Computed values

formula; system; method; remark; change in the electron barrier on polarization switching (pointing away from the electrode minus toward it) [eV]
short-circuited W(110)/Hf0.5Zr0.5O2(001)/W(110) capacitor with a polar Pca2_1 film; 8 cation planes thick, ordered alloy, bcc W strained to fit the film, abrupt single-domain model, polarization counted from cubic fluorite, with La in place of all the outermost cations and 1/2 O removed for each outermost cation at its top interface, at the top electrode; PBEsol with a finer k-mesh on r2SCAN+rVV10 geometries; "the same calculation in r2SCAN+rVV10 missed its lab check; includes any change in the interface's bonding"; 0.63